a-InGaZnO<sub>4</sub> (cooling rate 3 K/ps), In atom (neighbours O at 2.05, 2.13, 2.14, 2.17 and 2.41 Å; nearest metal Ga at 3.05 Å; 3.35 Å from the defect) at interstitial H (charge 0; as H on metal; nearest metals Zn at 1.8 Å, Ga at 2.7 Å, Zn at 2.8 Å, Ga at 3.1 Å and Ga at 3.2 Å) | LAK on r²SCAN geometries (remark: a learned potential made the glass; the isotropic part lacks core polarization; this form is never the stable one in HSE06) | isotropic ¹¹⁵In hyperfine coupling -20.1 MHz | principal ¹¹⁵In hyperfine value (smallest in size) -19.4 MHz | principal ¹¹⁵In hyperfine value (middle in size) -20.0 MHz | principal ¹¹⁵In hyperfine value (largest in size) -20.8 MHz